## bare RuAl(110), Cl atom (bonded to Ti, and to Ru of the surface; one of 4 alike) of intact adsorbed TiCl4, coverage 1.00 per nm²
RPBE ΔSCF on r2SCAN+rVV10 geometries results
remark: its lab check passed, but had no case like this; partly dissociated, with a bond stretched by over 18%; at best metastable, as a reacted form is lower
Fermi-referenced Cl 2p3/2 XPS binding energy calibrated to a single measured peak: 198.53 eV

## a-SiO₂ with 4.1 OH/nm², etch step (*O)2SiF2 + HF(g) + HF(g) → (*O)SiF3 + *OH + HF(g) (HF breaking the Si-O back bond, with a second HF as the proton's relay; once the site has reacted with 1 HF), starting geometry around one Si atom: Si-F bonds of 1.57 and 1.58 Å, Si-O bonds of 1.59 and 1.61 Å, in a cell of 1.45 nm²
r2SCAN+rVV10 results
remark: not checked against measurements; one patch of a glass that a learned potential made; one site of one small amorphous model; the surface is metastable, as it has a lower form
total co-adsorption energy of the two molecules in the initial state, negative for binding: -1.30 eV
ΔEr from isolated reactants to desorbed products: -0.69 eV
energy change from the separated reactants to the products as adsorbed, desorption not included: -1.26 eV
energy change on desorption of the gaseous product: 0.57 eV

## rutile TiO2 with 2 Al for Ti and 1 O vacancy in 8 formula units, lowest arrangement found, (101) film clamped to the lattice of MoO2, space group P1, the ideal rutile cell's axes, single domain at 0 K and fixed strain
LDA results
remark: the same calculation in r2SCAN+rVV10 missed its lab check; the cell is polar, so this may be a frozen ferroelectric's response; r2SCAN+rVV10 missed a lab check of how strain shifts anatase's soft mode; undoped rutile TiO2 comes out much too soft
field-induced polarization perpendicular to the film at 1 MV/cm, for the softer field polarity: 5.73 μC/cm²
capacitive energy density at 1 MV/cm (E ⊥ film plane, softer bias direction): 2.82 J/cm³

## the reaction Al(C2H5)3Cl* → Al(C2H5)3* + Cl* on Al-terminated γ-TiAl(110)
RPBE//rev-vdW-DF2 results
remark: this method puts whole depositions too far uphill
reaction energy at infinite separation of the adsorbed species: 0.33 eV

## gas-phase reaction Mo(SiMe3)F5 → MoF5 + SiMe3
a collision-limit estimate on ωB97M-V//PBE0-D3(BJ) results
remark: not checked against measurements
maximum possible log10 k∞ at 200 °C, k∞ in s⁻¹: 3.2
maximum possible log10 k∞ at 300 °C, k∞ in s⁻¹: 6.0
maximum possible log10 k∞ at 400 °C, k∞ in s⁻¹: 8.0

## the gas-phase reaction Sc(dmap)3 → Sc(dmap)2 + dmap, dmap: 1-dimethylamino-2-propoxo
r2SCAN-D4//PBE0-D3(BJ) results
remark: not checked against measurements; the functionals disagree widely
BDE_298: 468.7 kJ mol⁻¹

## amorphous Ga-Zn-O with Ga:Zn = 1:5, O atom (bonded to 2 Ga and 1 Zn; 2.74 Å from the defect) at interstitial H (charge +1; as a hydroxyl; nearest metals Zn at 2.4 Å, Zn at 2.5 Å, Zn at 2.5 Å, Zn at 2.6 Å and Zn at 2.6 Å)
HSE06 on r2SCAN geometries results
remark: such values missed their lab check; a learned potential made the glass
¹⁷O NMR quadrupolar coupling parameter C_Q: 5.29 MHz

## P42/nmc-phase ZrO₂ whose cation sites are 3.12% Ta and whose anion sites are 1.56% N, stress-free, Zr₃₁TaO₆₃N SQS supercell, one configuration
r2SCAN+rVV10 results
remark: not checked against measurements
shortest pseudocubic lattice parameter: 5.080 Å
second-longest pseudocubic lattice parameter: 5.080 Å
maximum pseudocubic lattice parameter: 5.203 Å

## FeSi-type RuSi (P213), interstitial F
r²SCAN results
Bader charge of the F atom in charge state +1: -0.89 e
Bader charge of the F atom in charge state 0: -0.89 e

## formation of the SbO⁺/Br⁻ ion pair in electron collisions with free SbOBr molecules
PBE0-D3(BJ)//ωB97X-D3(BJ) results
remark: not checked against measurements
0 K thermochemical threshold energy: 7.85 eV

## Rh₂Si (Pnma, no. 62), Rhᵢ
RPBE results
remark: the same calculation in r2SCAN missed its lab check on diffusion in compounds
activation energy for migration along [100]: 0.53 eV
sum of defect formation energy and migration barrier along a, stoichiometric crystal at 300 °C: 4.34 eV
Em along b: 0.30 eV
activation energy for diffusion along b (formation + migration), stoichiometric crystal at 300 °C: 4.11 eV
Em along c: 0.52 eV
activation energy for diffusion along c (formation + migration), stoichiometric crystal at 300 °C: 4.33 eV

## Si0.5Ge0.5(100)-(2×1), with one H on each dimer atom versus amorphous Al2O3 with 7.2 OH per nm², initial uptake of SiH2Cl2 with no inhibitor, p_precursor = 10 Pa
transition-state theory on rev-vdW-DF2//r2SCAN+rVV10 (no better than guessing on published processes) results
remark: this method missed its lab check on sticking probabilities; first steps on ideal surfaces, not a film's selectivity; one patch of a glass that a learned potential made; the limits are for a further step that takes 1 s or no time; the slab has a lower form; this approach missed its lab check on selectivity; uptake on Al2O3 may be too high
log10[r_uptake(H-terminated SiGe)/r_uptake(Al₂O₃)] at 400 °C (lower bound): -12.8
log10[r_uptake(H-terminated SiGe)/r_uptake(Al₂O₃)] at 500 °C (lower bound): -11.1
log10[r_uptake(H-terminated SiGe)/r_uptake(Al₂O₃)] at 600 °C (lower bound): -9.7
upper limit of log10(uptake rate on H-terminated SiGe / uptake rate on Al₂O₃) at 400 °C: -10.4
upper limit of log10(uptake rate on H-terminated SiGe / uptake rate on Al₂O₃) at 500 °C: -8.9
upper limit of log10(uptake rate on H-terminated SiGe / uptake rate on Al₂O₃) at 600 °C: -7.8

## NH₂- and H-covered AlN(101̄0), each outermost Al bearing one NH₂ and each outermost N one H, reaction N-H* + N-AlMeCl* → (N)2AlCl* + CH4 (later ligand exchange; following N-H* + AlMe2Cl → N-AlMeCl* + CH4; the grafted Al is bonded to one N and one NH2 of the surface), surface cell area 0.93 nm²
r2SCAN+rVV10 results
ΔZPE‡: -0.12 eV

## N(CH₃)₃-covered Mo(110), 1.12 nm² surface supercell
rev-vdW-DF2 results
electron work function at a surface coverage of 0.9 nm⁻²: 3.87 eV
average Bader charge per adsorbate at a coverage of 0.9 nm⁻²: -0.03 e
electron work function at a surface coverage of 1.8 nm⁻²: 3.24 eV
average Bader charge per adsorbate at a coverage of 1.8 nm⁻²: -0.06 e
electron work function at a surface coverage of 2.7 nm⁻²: 2.71 eV
average Bader charge per adsorbate at a coverage of 2.7 nm⁻²: -0.10 e

## monoclinic HfO2 (P21/c), Ni on Hf's site, charge 0, spin 1, about C1 symmetry, nucleus: O with 3 Hf at 2.04 to 2.18 Å, 4.02 Å from the atom with the most spin
r2SCAN on HSE06 geometries results
remark: the ground state is unsure; in a test radical the isotropic part was over 25% off the all-electron value
¹⁷O isotropic hyperfine coupling constant: -6.51 MHz
anisotropic ¹⁷O hyperfine coupling constant b (A∥ = a + 2b): -5.17 MHz

## a-In–Ga–Zn–O with cation ratio In:Ga:Zn = 2:1:1, Zn atom (bonded to 4 O; 3.73 Å from the defect) at an O vacancy (charge 0; the missing O was bonded to 1 In, 1 Ga and 1 Zn; nearest metals Zn at 1.5 Å, Ga at 1.7 Å, In at 2.1 Å, Ga at 2.9 Å and Zn at 3.5 Å)
r²SCAN results
remark: such values missed their lab check; a learned potential made the glass
zinc-67 quadrupolar coupling C_Q: 27.7 MHz
asymmetry parameter η of the electric field gradient tensor: 0.74